DFT results

transition-state theory on r2SCAN+rVV10 predicts that triethylaluminium adsorbed on a full inhibitor layer of butanethiol (bound by BuSH → C4H9S* + ½ H2; 6.1 per nm²), less one molecule per cell, on clean tungsten (110) surface (1.48 nm² cell, gas at 10 Pa) (remark: not checked against measurements; the reference layer relaxed to a lower form; with estimated vibrations) has a log10 of the equilibrium fractional coverage by the intact molecule, ignoring reactions (250 °C) of -8.5.
ωB97M-V//r2SCAN+rVV10 gives the reaction [C6H6O3P]* + HfCl4 → Cl* + [C6H6O3P]HfCl3* at a full inhibitor layer of phenylphosphonic acid (bound by PhPO3H2 + OH* → PC6H5O3* + H* + H2O; 3.3 per nm²) on a-HfO2 (6.7 OH/nm²) (1.19 nm² cell) (remark: not checked against measurements; in the adsorbed product the ligand only bridges to the surface; one patch of a glass that a learned potential made) a reaction energy (from the separated reactants to the adsorbed products) of -1.48 eV.
r2SCAN+rVV10 predicts that the reaction Ru(acac)2(CO)2 → Ru(acac)2(CO)* + CO (Ru(acac)2(CO)2 = bis(acetylacetonato)dicarbonylruthenium) on TiN(111) ending in a complete oxygen layer at the would-be nitrogen sites, with every third O atom bonded to H (1.62 nm² cell) (remark: not checked against measurements) has a reaction energy (from the separated reactants to the adsorbed products) of -0.53 eV, a reaction energy (from the separated reactants to the separated products) of -0.25 eV and a desorption energy of the gaseous product of 0.28 eV.
transition-state theory on optB88-vdW//r2SCAN+rVV10 gives the reaction Ru(EtCp)2 → C14H17Ru* + H* (by C-H scission; Ru(EtCp)2 = bis(ethylcyclopentadienyl)ruthenium) at a full inhibitor layer of phenylphosphonic acid (bound by PhPO3H2 → PC6H6O3* + ½ H2; 1.9 per nm²), less one molecule per cell, on clean ruthenium (0001) surface (1.57 nm² cell, gas at 10 Pa) (remark: not checked against measurements; with estimated vibrations) a Arrhenius activation energy of the reaction from the adsorbed state (250 °C) of 0.14 eV, a log10 of the rate constant of the reaction from the adsorbed state in s⁻¹ (250 °C) of 11.7, a log10 of the reverse rate constant in s⁻¹ (250 °C) of 6.8 and a log10 of the reaction probability per collision (250 °C) of 0.0.